DFT-PBEsol gives the band of the bend of OH bonded to three Hf (the higher in wavenumber of 2 such; one mode per cell) at the reacting site after the step N-H* + HfCl4 → N-HfCl3* + HCl on aminated m-HfO$_2$(001) carrying 3.8 μ2-NH$_2$ and 3.8 μ2-OH per nm² (simulation cell of 1.1 nm²) (remark: such values missed their lab check in r2SCAN+rVV10; the product may have lower forms) a harmonic wavenumber of 963 cm-1.

rev-vdW-DF2 predicts that the band of the Si-N stretch of NH2 bonded to Si (mixed with the motion of the slab's own bonds; 4 modes per cell) at the reacting site before the step N-H* + HfCl4 → N-HfCl3* + HCl on amorphous Si$_3$N$_4$ with 4.3 NH$_2$/nm² and 4.3 NH/nm² (simulation cell of 1.2 nm²) (remark: such values missed their lab check in r2SCAN+rVV10; one small patch, and a learned potential made the glass) has a harmonic wavenumber (intensity-weighted mean) of 768 cm-1.

DFT-PBEsol predicts that the band of the Si-O stretch of OH bonded to Si (2 modes per cell) at the reacting site before the step Hf-O-H* + SiCl4 → Hf-O-SiCl3* + HCl (earlier: HfCl4 binds at O-H and loses Cl as HCl, then H2O replaces the grafted group's Cl with OH, releasing HCl (three times)) on hydroxylated α-cristobalite SiO$_2$(101) (single silanols, 4.9 OH/nm²) (simulation cell of 1.6 nm²) (remark: such values missed their lab check in r2SCAN+rVV10) has a harmonic wavenumber (intensity-weighted mean) of 942 cm-1.

hybrid DFT (HSE06) predicts that O on S's site next to Ti on Mo's site in 2H-MoS2 (P63/mmc) (2H polytype, at the measured lattice, charge -1, Cs symmetry, local vibrational mode: the 3rd highest of 3, mostly of atoms other than the defect's O, in a phonon gap) (remark: its lab check passed, but had no case like this) has a harmonic wavenumber of 270 cm-1.

rev-vdW-DF2 predicts that the band of the O-H stretch of hydrogen-bonded OH bonded to two Zn (one mode per cell) at the reacting site before the step O-H* + O-WF5* → (O)2WF4* + HF (earlier: WF6 binds at O-H and loses F as HF) on amorphous InGaZnO4 with 6.9 OH per nm² (1.2 nm² cell) (remark: such values missed their lab check in r2SCAN+rVV10; one small patch, and a learned potential made the glass) has a harmonic wavenumber of 3553 cm-1.

rev-vdW-DF2 gives the band of the bend of CH bonded to two C and Ru (the 6th highest in wavenumber of 6 such; 3 modes per cell) at the reacting site after the step RuCp2 → Ru(C5H5)* + C5H5* on Rh(111) with no preadsorbed species (simulation cell of 1.0 nm²) (remark: such values missed their lab check in r2SCAN+rVV10; the product may have lower forms) a harmonic wavenumber (intensity-weighted mean) of 770 cm-1.

DFT-PBEsol gives the band of the Al-O stretch of O bonded to Al, C and two Mo (mixed with the rock of CH3 bonded to C; skeletal bend at Mo bonded to Al, 10 Mo and O; the lower in wavenumber of 2 such; one mode per cell) at the reacting site after the step AlMe2(OiPr) → AlMe(OiPr)* + Me* on Mo(110) with no preadsorbed species (simulation cell of 1.1 nm²) (remark: such values missed their lab check in r2SCAN+rVV10; the product may have lower forms) a harmonic wavenumber of 411 cm-1.

r2SCAN+rVV10 predicts that the band of the rock of NH2 bonded to Si (2 modes per cell) at the reacting site before the step N-H* + Hf(NEtMe)4 → N-Hf(NEtMe)3* + HNEtMe on dimerized Si(100)-(2×1) slab with one Si–NH$_2$ and one Si–H bond per dimer (all Si–NH$_2$ on the same side of the row) (simulation cell of 1.2 nm²) has a harmonic wavenumber (intensity-weighted mean) of 874 cm-1 and a harmonic wavenumber with D in place of H of 663 cm-1.